Computed values

Within mTASK, cubic barium aluminum tantalum oxide Ba2AlTaO6 (Fm-3m, cubic) (remark: doubtful) is found to have a mean electron effective mass of 0.97 m_e.

monoclinic ScLuCCl2 (P2/m, monoclinic) was studied in DFT-LDA, where its mean electron effective mass equals 0.49 m_e.

tetragonal barium strontium tungsten oxide Ba2SrWO6 (I4/m, tetragonal) was studied in GGA-PBEsol, where its mean electron effective mass equals 0.79 m_e.

Within HSE, rhombohedral PtHf3S7Te (R3m, rhombohedral) is found to have a mean electron effective mass of 0.49 m_e.